8-formula-unit SrTiO₃ perovskite supercell with 4 Ba substituted for Sr, one quasi-random cell, (110) film at -2% biaxial strain, space group Ama2 by r²SCAN+rVV10 (remark: not checked against measurements; for one orientation of the dopants) -> Ba effective coordination number 11.9, largest deviation of Ba from its ideal lattice site 0.07 Å, average Ti bond length 1.943 Å, minimum first-shell bond length R_min of Ti 1.864 Å, Ti effective coordination number 5.7, largest deviation of Ti from its ideal lattice site 0.14 Å
zinc-blende CdTe (F-43m), As on Cd's site by r²SCAN+rVV10 -> unpaired-spin count for q = +1 0.0, unpaired-spin count for q = 0 1